Q: What does r²SCAN+rVV10 give for antipolar orthorhombic (Pbca) HfO2 co-doped with 6.25 cat.% Mg and 12.5 cat.% Nb (cell and ions relaxed to zero stress, single Hf26Nb4Mg2O64 SQS cell)?
A: The mean Bader charge of Nb is 2.87 e, the mean Bader charge of Hf is 2.73 e, the mean Bader charge of Mg is 1.78 e and the mean Bader charge of O is -1.34 e.